Simulation summary

Pt₂GeSi (Pmn2₁) (-0.5% biaxial strain in the (010) plane) was studied in vdW-DF, where its average DOS within approximately ±0.2 eV of the Fermi level equals 0.231 states/eV per atom.
Fe3RuPtNi (P3m1) was studied in DFT (LDA) (remark: not the ground state), where its average DOS within approximately ±0.2 eV of the Fermi level equals 1.261 states/eV per atom and its largest local magnetic moment (spin contribution) equals 2.360 μB.
Si₂CGe (R3m) (-0.8% biaxial strain in the (0001) plane) was studied in DFT-PBEsol, where its average DOS within approximately ±0.2 eV of the Fermi level equals 0.221 states/eV per atom.
Li2AuSb (F-43m) was studied in WC, where its average DOS within approximately ±0.2 eV of the Fermi level equals 0.083 states/eV per atom.
Within DFT-PBEsol, Hg₃Ba (Pm3̄m) is found to have an average DOS within approximately ±0.2 eV of the Fermi level of 0.899 states/eV per atom.
rock-salt niobium nitride was studied in DFT-PBE, where its average DOS within approximately ±0.2 eV of the Fermi level equals 0.435 states/eV per atom and its Fermi velocity averaged over the Fermi surface equals 8.937 10⁵ m/s.
Within rSCAN, A15 trivanadium silicide is found to have an average DOS within approximately ±0.2 eV of the Fermi level of 1.445 states/eV per atom.
Within DFT-r2SCAN, VPtNi (Pmmm) (+3% biaxial strain in the (001) plane, other dimensions held) is found to have an average DOS within approximately ±0.2 eV of the Fermi level of 0.847 states/eV per atom.